DFT results

According to hybrid DFT (HSE06), interstitial H atom in the vicinity of the a-Al₂O₃/a-InGa₃Zn₂O₈ interface (site in a-InGa₃Zn₂O₈ at 1.3 Å from interface no. 2, bound to 1 O in the +1 state and to 1 Ga plus 1 In in the -1 state) (remark: one site in one model; one charge is only metastable; this method missed its lab check) has an E(+1/0) − EV, with EV of amorphous InGa₃Zn₂O₈ of 5.63 eV, a thermodynamic transition level (+1/0), energy below the conduction band minimum of amorphous InGa₃Zn₂O₈ of -2.77 eV, an E(+1/0) − EV, with EV of amorphous Al₂O₃ of 5.25 eV and a thermodynamic transition level (+1/0), energy below the conduction band minimum of amorphous Al₂O₃ of 0.19 eV. At the TASK level, Mg_Ga-H complex near the a-HfO₂/a-InGa₃Zn₂O₈ interface (z = 2.9 Å into amorphous InGa₃Zn₂O₈, with z = 0 at interface 1) (remark: one site in one model; a metastable level in HSE06; the same calculation in HSE06 missed its lab check) shows an E(+2/+1) − EV, with EV of amorphous InGa₃Zn₂O₈ of 0.01 eV and an E(+1/0) − EV, with EV of amorphous InGa₃Zn₂O₈ of 0.48 eV.